Calculated properties

PdNb2S6 (C2/m, no. 12), Br on the S site (site 2 of 3), 1 in every 18 substituted | r2SCAN+D3(BJ) | lattice parameter along the a axis: 11.96 Å | unit-cell edge length b: 3.292 Å | cell length c: 10.06 Å | mean dopant–neighbour distance over the 3 closest atoms: 2.637 Å | change in cell volume per atom: 2.065 %